DFT results

Compound; Space group; Case; Method; Remark; Result
Pt13Ag3; P-6m2; Ni substituting for Pt (next to 2 Ag and 10 Pt), 1 in 26; HSE06; doubtful; net magnetic moment of the simulation cell (spin only) 3.06 μ_B
scheelite-type strontium molybdate(VI); -; Hf_Sr, site fraction 1/4; PBEsol; doubtful: it relaxed to a cell whose proportions differ from the given one's by over 8%; "net magnetic moment of the simulation cell (spin only) 0.798 μ_B; largest atomic spin magnetic moment 0.567 μ_B"
K3NaZn2Sn2; #6; neutral v_Na, simulation box of 32 atoms; r2SCAN+rVV10; doubtful: the moment doesn't fit the electron count, so bands are partly filled on this k-mesh; "net magnetic moment of the simulation cell (spin only) 0.750 μ_B; largest atomic spin magnetic moment 0.108 μ_B"
K2NiF4-type Ca2SiO4; I4/mmm; V substituting for Ca, 1 in 10; optPBE-vdW; -; "net magnetic moment of the simulation cell (spin only) 3 μ_B; largest atomic spin magnetic moment 2.620 μ_B"
K2NaMnCl6; #87; Sr_K, site fraction 1/6; HLE17; doubtful: the moment doesn't fit the electron count, so bands are partly filled on this k-mesh; "net magnetic moment of the simulation cell (spin only) 1.142 μ_B; largest atomic spin magnetic moment 4.574 μ_B"
ZnS (zinc monosulfide); #8; Ru_Zn (site 3 of 5), site fraction 1/15; PBEsol; doubtful: a missing or small moment may come from starting with too little spin, or none; "net magnetic moment of the simulation cell (spin only) 2 μ_B; largest atomic spin magnetic moment 0.995 μ_B"
tetragonal yttrium orthoniobate; -; Re_Nb, site fraction 1/8; r2SCAN; -; "net magnetic moment of the simulation cell (spin only) 2 μ_B; largest atomic spin magnetic moment 0.961 μ_B"
Sr3Bi2Se6; #166; Sn_Bi, site fraction 1/6; SCAN+rVV10; -; "net magnetic moment of the simulation cell (spin only) 0.998 μ_B; largest atomic spin magnetic moment 0.227 μ_B"
CdInAlSe4; #82; Cl_Se, site fraction 1/20; GAM; doubtful: the moment doesn't fit the electron count, so bands are partly filled on this k-mesh; "net magnetic moment of the simulation cell (spin only) 0.749 μ_B; largest atomic spin magnetic moment 0.232 μ_B"
HfSnS4; #164; Al_Sn, Al doping level: 25%; r2SCAN+D3(BJ); doubtful: the moment doesn't fit the electron count, so bands are partly filled on this k-mesh; "net magnetic moment of the simulation cell (spin only) 0.717 μ_B; largest atomic spin magnetic moment 0.238 μ_B"
rhombohedral bismuth iron oxide; #161; Te_Fe, site fraction 1/8; MS-PBEl; -; "net magnetic moment of the simulation cell (spin only) 4.002 μ_B; largest atomic spin magnetic moment 3.928 μ_B"
LiB6C; #38; neutral v_B (site 2 of 5), simulation box of 64 atoms; r2SCAN+rVV10; -; "net magnetic moment of the simulation cell (spin only) 1 μ_B; largest atomic spin magnetic moment 0.389 μ_B"
rock-salt stannous telluride; #225; Ir_Sn, site fraction 1/16; HSE06+SOC; doubtful; "net magnetic moment of the simulation cell (spin only) 0.991 μ_B; largest atomic spin magnetic moment 0.368 μ_B"
Ga8RhSe7; #12; short dopant–dopant distance; r2SCAN+D3(BJ); doubtful; "net magnetic moment of the simulation cell (spin only) 0.444 μ_B; largest atomic spin magnetic moment 0.157 μ_B"
RbAgZnSe2; #12; Ni_Ag, site fraction 1/6; r2SCAN+rVV10; -; "net magnetic moment of the simulation cell (spin only) 1 μ_B; largest atomic spin magnetic moment 0.893 μ_B"
KH8N3; #20; neutral v_K, simulation box of 48 atoms; MGGAC; -; "net magnetic moment of the simulation cell (spin only) 1 μ_B; largest atomic spin magnetic moment 0.205 μ_B"
BaPbHf2O6; #44; N_O (site 1 of 3), site fraction 1/18; PBEsol; -; "net magnetic moment of the simulation cell (spin only) 1 μ_B; largest atomic spin magnetic moment 0.574 μ_B"
α-cristobalite silicon(IV) oxide; -; C_O, C doping level: 3.12%; LDA; -; "net magnetic moment of the simulation cell (spin only) 2 μ_B; largest atomic spin magnetic moment 1.657 μ_B"
Ta2VO6; #136; Ga_V, site fraction 1/4; PBEsol; "not the ground state; doubtful: the moment doesn't fit the electron count, so bands are partly filled on this k-mesh"; "net magnetic moment of the simulation cell (spin only) 8.74 μ_B; largest atomic spin magnetic moment 1.861 μ_B"
Na3LuCl6; #146; neutral v_Na (site 2 of 3), simulation box of 30 atoms; PBEsol; -; "net magnetic moment of the simulation cell (spin only) 0.998 μ_B; largest atomic spin magnetic moment 0.148 μ_B"
spinel zinc gallium oxide; #227; Au_Ga, Au doping level: 12.5%; PBEsol; doubtful: the moment doesn't fit the electron count, so bands are partly filled on this k-mesh; "net magnetic moment of the simulation cell (spin only) 1.333 μ_B; largest atomic spin magnetic moment 0.533 μ_B"
NaAlSe2; #15; Sb_Se, site fraction 1/16; r2SCAN; -; "net magnetic moment of the simulation cell (spin only) 0.999 μ_B; largest atomic spin magnetic moment 0.303 μ_B"
Mn2CoO6; -; Tc_Mn in a sheet, site fraction 1/8; PBEsol; -; "net magnetic moment of the simulation cell (spin only) 20 μ_B; largest atomic spin magnetic moment 2.489 μ_B"
Ba3SrTa2O9; #164; Rb_Ba (12-fold site), Rb doping level: 16.7%; r2SCAN+rVV10; -; "net magnetic moment of the simulation cell (spin only) 0.997 μ_B; largest atomic spin magnetic moment 0.099 μ_B"